Crystal; Symmetry; Case; Method; Remark; Calculated smallest direct gap [eV]; experiment
wurtzite MgSe; -; -1.2% biaxial strain in the (10-10) plane; RS-DDH; -; 4.117; unstrained MgSe (zincblende, F-43m): band gap 4.0 eV
CdB2PbO6; R-3; +2.4% biaxial strain in the (10-10) plane; r²SCAN; -; 2.154; -
NaBaLaBr6; P3; -; evGW@r2SCAN; -; 7.082; -
MgAl₂GeN₄; I-42m, #121; +3% biaxial strain in the (100) plane; PBEsol; -; 2.893; -
B₃P₂Sb; Imm2, #44; at 6 GPa; HSE06; -; 1.382; -
ordered Si₀.₁₂₅Ge₀.₈₇₅; P-4m2, #115; -; r²SCAN; -; 0.766; -
FrK₃F₄; Cmmm, #65; -; PBEsol; -; 5.307; -
RbInS₂; I-4m2, #119; on the lattice of KInS2; WC; -; 1.697; -
Zn5S2SeTe2; R3m; +0.5% uniaxial strain along [1-100]; LDA; doubtful: the gap is so narrow that the bands may be crossed or inverted; 0.124; -
PtO₂; P6₃mc, #186; -2% biaxial strain in the (0001) plane; evGW@r2SCAN; -; 3.844; -
MgLu₂SnO₆; R-3, #148; on the lattice of MgLa2SnO6; HSE06; -; 5.110; -
ZnTiIrGa; F-43m, #216; on the lattice of MgTiIrGa; WC; -; 0.457; -
CaSbO₂Cl; P2₁/m, #11; -; HSE06; -; 4.905; -
Cs₂SeI₄; I4/mmm, #139; +1.5% biaxial strain in the (001) plane; DD-RSH-CAM; -; 3.720; -
ScGa4AlSb6; P3m1; -; HSE06; -; 1.038; -
CBrN; Pmmn, #59; -; PBEsol+D3(BJ); -; 4.854; -